Computed values

Calculations on LiMoAsO6 [No. 102] with r2SCAN+rVV10 yield a ΔE_f of -1.84 eV atom⁻¹.
With r2SCAN+rVV10, we obtain for Si3O3(PO4)2 [P-1] a calculated density of 2.49 g/cm3, a formation energy with respect to competing phases of 15 meV per atom and an E_coh of 6.04 eV atom⁻¹.